DFT results

r2SCAN + SOC gives CdHg$_2$SeS$_2$ in Cmc2$_1$, No. 36 (remark: The undoped crystal's own electrons and holes change the coefficient by 10 μV/K or more up to 10¹⁹ per cm³ at 600 K and up to 10²⁰ at 900 K, and the second set's often at heavier doping and lower temperature too. Those values, of which some even have their sign reversed, hang on the gap, and on giving electrons and holes the same relaxation time. r2SCAN usually makes a gap too narrow. HSE06 gives these bands a gap of 0.79 eV) a conductivity-to-relaxation-time ratio (undoped, a direction, 300 K) of 0.0071 ×10¹⁸ per Ω m s, a conductivity-to-relaxation-time ratio (undoped, a direction, 600 K) of 0.25 ×10¹⁸ per Ω m s, a conductivity-to-relaxation-time ratio (undoped, a direction, 900 K) of 0.95 ×10¹⁸ per Ω m s, an intrinsic b-axis conductivity normalised by the relaxation time τ at 300 K of 0.0077 ×10¹⁸ per Ω m s, an intrinsic b-axis conductivity normalised by the relaxation time τ at 600 K of 0.27 ×10¹⁸ per Ω m s and an intrinsic b-axis conductivity normalised by the relaxation time τ at 900 K of 1.0 ×10¹⁸ per Ω m s.
HSE06 + SOC gives CuAu-ordered copper indium disulfide in P$\bar{4}$m2, No. 115 a σ/τ at zero doping and T = 600 K of 9.6e-05 ×10¹⁸ per Ω m s and a σ/τ at zero doping and T = 900 K of 0.0069 ×10¹⁸ per Ω m s.